DFT results

At the rev-vdW-DF2//r2SCAN+rVV10 level, the etch step (*Ge)(*Si)SiCl2 + Cl(g) → (*Si)SiCl3 + *Ge• (Cl• breaking the Si-Ge back bond, from the Si side; once the site has reacted with 1 Cl2; Ge in place of one of the site's Si neighbours) on Si(100)-(2×1), with one Cl on each dimer atom (1.18 nm² cell) (remark: r2SCAN+rVV10 missed its lab check on barriers; includes the strain of a crowded layer; semilocal DFT tends to lower or remove radicals' barriers) shows an activation energy from the adsorbed state of 0.04 eV and an Eb,rev of 1.97 eV.
At the LAK on r2SCAN geometries level, an O atom (neighbours Ga at 1.84 Å (which has 4 O), In at 2.12 Å (5 O), In at 2.16 Å (5 O); 3.27 Å from the defect) at an O vacancy holding one H (charge -1; as H on metal; the missing O was bonded to 3 In and 1 Ga; nearest metals Ga at 1.5 Å, Zn at 1.9 Å, Ga at 2.2 Å, Zn at 3.2 Å and Ga at 3.3 Å) in a-InGaZnO4 (remark: such values missed their lab check; a learned potential made the glass; metals trap two of the electrons, and in HSE06 such forms are almost never as stable as charge +1) shows a nuclear quadrupole coupling constant C_Q of ¹⁷O of 4.73 MHz and a η (EFG) of 0.34.
According to ωB97M-V/SMD//B3LYP-D4, the second intermediate in the aqueous cleavage of the Si-N bond of Si(OPO(OH)2)(OH)2-NHSiH3 (a cluster model of nitride in phosphoric acid) by water (3 further explicit waters, in pure water, associative path; at this point: adduct) has a Wiberg bond index of the Si–N bond to the leaving group of 0.41, an IAO atomic charge at the Si centre of 1.85 e and an IAO partial charge of the leaving nitrogen atom of -0.94 e.
At the DFT (r2SCAN) level, O-site F (F_O) in bixbyite Sc2O3 (charge +1, atom: O with 4 Sc at 2.02 to 2.18 Å, 4.2 Å from the defect) shows an O Bader charge q (ground state) of -1.37 e and a Bader charge difference Δq of O (defective minus pristine crystal) of 0.01 e.
According to r2SCAN+rVV10, Si-doped wurtzite Al0.75Sc0.25N with Si on 6.25% of cation sites and charge-compensating vacancies on 2.08% of cation sites (zero pressure, one Al32Sc12Si3N48 SQS, single-domain state) has a clamped-ion piezoelectric constant e33 of -0.50 C/m², an internal-strain part of the piezoelectric stress constant e33 of 2.73 C/m² and a clamped-ion C33 of 399 GPa.
At the DFT (PBEsol) level, the band of the Si-N stretch of NH2 bonded to Si (mixed with the motion of the slab's own bonds; skeletal bend at Si bonded to four N; 9 modes per cell) on (0001) surface of β-Si3N4 bearing 6.0 NH2 and 6.0 NH per square nanometer (lateral cell size 1.5 nm²) shows a mean bond distance of the stretching bonds of 1.732 Å.
At the HSE06 (partly with r2SCAN force constants) + T-matrix and Boltzmann transport level, Zr on Hf's site in monoclinic HfO2 [P21/c] (neutral, 1e20 defects/cm³, axes a < b < c) (remark: the same calculation in r2SCAN missed its lab check; the host's anharmonic force constants fit less well than usual) shows a lattice thermal conductivity along the a axis at 300 K of 13.0 W/(m K), a b-axis lattice thermal conductivity κ_lat at 300 K of 13.8 W/(m K) and a κ_lat normal to the ab plane at 300 K of 11.1 W/(m K).
According to HSE06 on r2SCAN geometries, [100](001) slip in SnO2 [P42/mnm] (interplanar spacing 1.60 Å at the slip plane) (remark: not checked against measurements) has an unstable stacking energy, atoms relaxed laterally as well as along the fault normal of 4214 mJ/m².
At the transition-state theory on HSE06-D3(BJ)//r2SCAN+rVV10 level, the reaction C2H5* + H2 → C2H6 + H* at a full inhibitor layer of iodoethane (bound by EtI + H* → C2H5* + HI; 4.5 per nm²) on a-Al2O3 with an OH site density of 7.2 sites/nm² (10 Pa gas pressure, 1.11 nm² cell) (remark: r2SCAN+rVV10 missed its lab check on layers' densities and losses; one patch of a glass that a learned potential made; the slab has a lower form; with estimated vibrations) shows a lg(k/s⁻¹) for the reaction starting from the adsorbed state, 250 °C of -26.5.
At the r2SCAN with HSE06 band edges level, Zr-site Mg (Mg_Zr) in ZrO2 [P42/nmc] (using elemental reference phases for the atomic chemical potentials) (remark: not checked against measurements) shows a formation energy ΔEf with the Fermi level at the center of the bandgap of 4.31 eV and a thermodynamically stable charge state at EF = E_VBM + Eg/2 of -2 e.
At the r2SCAN ΔSCF on r2SCAN+rVV10 geometries level, a Cl atom (in Cl4Si2; bonded to Si; one of 4 alike) of the adsorbed product of the step O-Si(SiCl3)Cl2* + H → O-Si(SiCl3)Cl* + HCl (earlier: Si2Cl6 binds at O-H and loses Cl as HCl; SiCl3 = trichlorosilyl) on α-cristobalite SiO2(101) with 4.9 single silanols per nm² (coverage 0.61 per nm²) (remark: not checked against measurements; the product may have lower forms) shows a ΔBE(Cl 2p3/2) vs. Cl bonded to Si in Si2Cl6(g) of -0.67 eV, a Cl 2p3/2 CLS in the initial-state approximation, relative to Cl bonded to Si in isolated Si2Cl6 molecules of -0.14 eV and an electronic relaxation part of the chlorine 2p3/2 XPS shift, referenced to Cl attached to Si in Si2Cl6 vapour of -0.53 eV.
According to TASK on r2SCAN geometries, crystalline InAs (F-43m) containing 6.25 Te_As impurities per hundred As sites (1.1×10²¹ cm⁻³) (ordered neutral dopants, r2SCAN+rVV10 lattice parameters of the pristine host, spin-orbit coupling neglected) (remark: not checked against measurements) has a dopant-induced VB edge shift (host-core reference) of -0.102 eV, a Bloch spectral weight of the VB edge of 99 %, a Te contribution to the valence band maximum of 4.9 %, an energy shift of the bottom of the conduction band on doping, with the cores of the host atoms lined up of -0.048 eV, a fraction of spectral weight preserved at the conduction band edge of 99 % and a Te contribution to the conduction band minimum of 2.0 %.
According to ωB97M-V/C-PCM//B3LYP-D4, the aqueous cleavage of the Si-N bond of Si(OH)3-NHSiH3 (a cluster model of silicon nitride) by H2O2 (keeping its O-O bond) (with 3 extra explicit water molecules and 1 M etchant, via an associative route other than the lowest route identified) (remark: this method missed its lab check; ωB97M-V's Si-N barriers are far below those from measured etch rates) has an overall free-energy barrier ΔG‡ (25 °C, largest climb from the reactants or any earlier minimum) of 98.4 kJ/mol.
According to r2SCAN+rVV10, Sc-doped wurtzite GaN with Sc on 50% of cation sites ((0001) growth plane, +1% biaxial strain, disorder represented by a single quasi-random Ga24Sc24N48 supercell) has an effective coordination number of Ga of 4.0, a mean bond distance of Ga to its bonded neighbours of 1.970 Å, an effective coordination number of Sc of 4.0, a mean bond distance of Sc to its bonded neighbours of 2.097 Å, an effective coordination number of N of 3.9 and a mean bond distance of N to its bonded neighbours of 2.024 Å.
At the CCSD(T)//ωB97X-D3(BJ) level, the reaction of SiH2Cl2 with CH3CH(CH3)OH to form SiH2ClOCH(CH3)2 and HCl in the gas phase shows a H(products) − H(reactants) at 298 K of -20.2 kJ/mol.
According to B2GP-PLYP-D3(BJ)//ωB97X-D3(BJ), gaseous LaCl2(SH) (name: dichloro(sulfanyl)lanthanum) (remark: not checked against measurements) has a vertical ionization energy of 9.75 eV, an adiabatic ionization energy of 8.91 eV, an E(neutral) − E(anion) with both at the neutral equilibrium geometry of 1.29 eV, an adiabatic electron affinity of 1.40 eV and a VDE (anion) of 1.48 eV.
According to rev-vdW-DF2, an ordered monolayer of the thiol C4H10S (R-SH → RS* + ½ H2, R = butyl) on bare W(110) substrate (3.54 molecules/nm², 1 per cell) has a number of gauche dihedrals in the tail chains of 0 per cell, a number of adsorbate–surface bonds averaged over the molecules of 3 per molecule and an average adsorbate–substrate bond length d(S–W) of 2.49 Å.
At the ωB97M-V//ωB97X-D3(BJ) level, the gas-phase dissociative electron attachment e⁻ + SnF3Cl → SnF2Cl⁻ + F (remark: not checked against measurements) shows a thermodynamic threshold (T = 0 K) of 0.44 eV.
According to transition-state theory on optB88-vdW//r2SCAN+rVV10, the reaction EtI → C2H4* + I* + H* (in which further bonds part too; EtI = iodoethane) on clean ruthenium (0001) surface (10 Pa gas pressure, 1.01 nm² cell) (remark: r2SCAN+rVV10 missed its lab check on sticking probabilities; a lower path may exist; a structure isn't fully relaxed; its electronic state is in doubt; other bonds change too) has a log10(k_rev/s⁻¹) at 250 °C of -4.6.
According to rev-vdW-DF2 on r2SCAN+rVV10 geometries, the reaction Si-Si + HF → Si-F + H-Si of one molecule with one Si-Si bond in amorphous SiOₓ with x = 1.5 (modelled as Si44O66) (at one 2.33 Å bond picked for a low transition state, with the attacked Si bonded to 2 O and 2 Si, and the leaving Si to 2 O and 2 Si at angles of 101°, 111° and 122° to the bond) (remark: barely checked against measurements; the glass is a bond-switching model; probably about 0.2 eV too low, to judge by coupled cluster on molecules; the highest of 2 saddles) has an ETS (vs. free gas + empty glass) of 0.55 eV and a barrier height from the molecule's lowest-energy configuration adjacent to the bond of 0.92 eV.
According to DFT (r2SCAN), an O atom (neighbours Ga at 1.85 Å (which has 3 O), In at 2.09 Å (4 O), In at 2.10 Å (6 O); 2.98 Å from the defect) at an O vacancy (charge +1; the missing O was bonded to 1 In, 1 Ga and 1 Zn; nearest metals Ga at 1.9 Å, Zn at 2.1 Å, Zn at 2.6 Å, In at 3.0 Å and Ga at 3.7 Å) in amorphous InGaZnO_x (In/Ga/Zn molar ratio 2/1/2) (remark: a learned potential made the glass; this form is never the stable one in HSE06) has a s-orbital spin population in the atom's PAW sphere of 0.007 electrons and a p-projected spin density integrated over the atomic PAW sphere of 0.056 electrons.
According to HSE06 ΔSCF, an O atom (bonded to 2 Si at 1.61 to 1.63 Å with an angle of 137°; 3.0 Å into the amorphous SiO2 from the SiO2/HfO2 interface nearest the channel's lower face) in a stack of HfO2/SiO2 on Si(001) (model 2) (remark: atoms' shifts narrowly missed their lab check; one small model of the interface) has a shift in oxygen 1s binding energy from the average for atoms inside the amorphous SiO2 layer atop the channel of -0.52 eV.
According to CCSD(T)//ωB97X-D3(BJ), gaseous GeHF2Cl (name: chlorodifluorogermane) (remark: not checked against measurements) has an adiabatic ionization energy of 12.06 eV, an adiabatic electron affinity of 0.85 eV and a VDE (anion) of 3.12 eV.
At the LAK on r2SCAN geometries level, an O atom (bonded to 2 In and 1 Ga at 1.87 to 2.10 Å) in amorphous In-Ga-Zn oxide (In:Ga:Zn = 2:1:1) (defect-free, quenched sample 6) (remark: such values missed their lab check; a learned potential made the glass) shows a nuclear quadrupole coupling constant C_Q of ¹⁷O of 4.36 MHz.
At the rev-vdW-DF2//r2SCAN+rVV10 level, the reaction NH3(g) → N(surface) + 3/2 H2(g) on NiAl(110) + 8.7 N/nm² (adsorbed on the bare surface) (lateral cell area of 0.92 nm²) (remark: r2SCAN+rVV10 missed its lab check; a rebuilt layer, which a real surface needn't reach; r2SCAN+rVV10's magnetism here may be an artefact; this coverage is unstable against its neighbours, or a lower structure was missed) shows a mean differential reaction energy over the range from zero to this coverage of 0.47 eV.
At the RPBE ΔSCF on r2SCAN+rVV10 geometries level, a surface O atom (bonded to Ir, and to Mo of the adsorbate; 0.8 Å above the adsorbate-free surface's top heavy atom) beside intact adsorbed MoF6 on Ir(111)-(2×2)-O (θ = 1/4, fcc sites) (surface concentration Γ = 0.98 nm⁻²) (remark: its lab check passed, but had no case like this; partly dissociated, with a bond stretched by over 18%; a bond of the surface opens) shows an O 1s core-level binding energy relative to EF (calibrated against one experimental peak) of 530.30 eV.
At the hybrid DFT (HSE06) level, a Si dangling bond (backed by three O) near the interface of SiO2 on Si(001) under 1.5% biaxial compression (a-SiO2 side of interface 2, d = 3.3 Å) (remark: one site in one model; one charge is only metastable; this method missed its lab check) shows a (+1/0) charge transition level above the Si VBM of -0.01 eV, an energy from the +1/0 defect level up to the conduction band minimum of silicon of 0.96 eV, a (+1/0) charge transition level above the VBM of amorphous SiO2 of 3.98 eV, a thermodynamic transition level (+1/0), energy below the conduction band minimum of amorphous SiO2 of 3.49 eV, a (0/-1) charge transition level above the Si VBM of 1.40 eV and an energy from the 0/-1 defect level up to the conduction band minimum of silicon of -0.45 eV.
According to HSE06 + Boltzmann transport with a constant mean free path, BaAg2As2 [I4/mmm] (r2SCAN-relaxed structure) (remark: not checked against measurements) has a transverse orbital magnetoresistance Δρ/ρ at Bλ = 100 T nm (averaged over three axes) of 2.1 %, a transverse orbital magnetoresistance Δρ/ρ at Bλ = 1000 T nm (averaged over three axes) of 81 %, an orbital contribution to the longitudinal magnetoresistance at Bλ = 100 T nm, averaged over x, y and z of 0.39 % and an orbital contribution to the longitudinal magnetoresistance at Bλ = 1000 T nm, averaged over x, y and z of 6.5 %.
According to HSE06 (partly with r2SCAN force constants) + T-matrix and Boltzmann transport, P on Ga's site in zinc-blende GaSb [F-43m] (neutral, 1e20 defects/cm³) (remark: the same calculation in r2SCAN missed its lab check; rough, as its electronic state depends on the k-points; the force constants are rough) has a mean phonon-defect scattering rate τ⁻¹ at a frequency of 0.5 THz of 1.3 ns⁻¹, a mean phonon-defect scattering rate τ⁻¹ at a frequency of 1 THz of 73 ns⁻¹, a mean phonon-defect scattering rate τ⁻¹ at a frequency of 1.5 THz of 120 ns⁻¹, a mean phonon-defect scattering rate τ⁻¹ at a frequency of 2 THz of 51 ns⁻¹ and a mean phonon-defect scattering rate τ⁻¹ at a frequency of 3 THz of 11 ns⁻¹.
At the DFT (r2SCAN) level, Ni substituting for Al at the coincidence interface of NiAl(110) with bcc Ta(110) (one antisite atom per 0.70 nm², matched at 2:3 surface cells, rotated by 0°, Ta strained by 0.1% and 0.1%) (remark: this method missed its lab check; an idealized interface, with no sites tried inside the Ta; the conductor would break within itself first) shows a Rice–Wang ΔW_sep per antisite atom, antisite on the NiAl fracture surface (negative = embrittling) of 0.35 eV and a change in the work of separation per unit area for an antisite atom on the NiAl fracture surface of 0.08 J/m².
At the vdW-DF2 level, the BF3/RuAl(110) adsorption system with a bare substrate (adsorbed without dissociation, 1.00/nm²) (remark: the same calculation in r2SCAN+rVV10 missed its lab check) shows an E_ads (negative for stable adsorption) of -0.22 eV.
At the DFT-LDA level, polar orthorhombic (Pca21) Hf0.5Zr0.5O2 with Ga on 3.12% of the cation sites and Ta on 3.12% of the cation sites (no applied stress, random alloy modelled by one Hf15Zr15GaTaO64 SQS, single-domain, axis convention: 1 the longest axis, 3 parallel to P on the fluorite-referenced branch) (remark: not checked against measurements) shows a stiffness coefficient C11 of 397 GPa, a stiffness coefficient C22 of 398 GPa, a stiffness coefficient C33 of 387 GPa, a stiffness coefficient C23 of 134 GPa, a stiffness coefficient C13 of 124 GPa and a stiffness coefficient C12 of 158 GPa.